First-principles data

Compound & Space group & System & Method & Remark & Result & measured \\
\hline
Cs2O & Pnma & - & r²SCAN & - & ρ_calc 5.033 g/cm^3; average nearest-neighbour interatomic distance 2.743 Å; lattice constant a 7.035 Å; unit-cell parameter b 5.382 Å; lattice parameter c 9.823 Å; smallest separation between any cesium atom and another atom 2.724 Å & Cs2O (R-3m): density = 4.65 g/cm³ \\
K8NaLi3As4 & Imm2 & - & r²SCAN & - & electron effective mass 0.18 m_e & - \\
Ge2H12B2N2 & P21/c & under 1 GPa & LC-ωPBE & - & theoretical direct gap E_g,dir 10.03 eV & - \\
Ti3Sn & Pm-3m & biaxially strained by +1.6% in the (001) plane, cell otherwise fixed & WC & - & theoretical band gap 0.00 eV & - \\
Ca4Ir2PdPtN4 & Fmmm & - & r²SCAN & - & ΔE_f -0.77 eV atom⁻¹ & - \\
Sr4SeTe3 & Cmmm & +1.2% uniaxial strain along [100] & HSE & - & theoretical direct gap E_g,dir 2.455 eV; hole eff. mass (directional harmonic avg.) 0.402 m_e; E(ε) − E(0) 0.741 meV per atom; axial stress under uniaxial loading (tensile positive) 0.595 GPa & - \\
Cd3WN4 & I-42m & - & MACE-MPA-0 (machine-learned potential) & - & isotropic shear modulus μ (Hill approximation) 32.15 GPa; modulus of elasticity (Hill average) 88.04 GPa; C11 141.9 GPa; C12 99.14 GPa; C13 97.79 GPa; C33 136.2 GPa & - \\
Hf3SSe2Te3 & P3m1 & - & HSE & doubtful: it includes the strain energy of another functional's geometry & ΔE_f -1.28 eV atom⁻¹ & - \\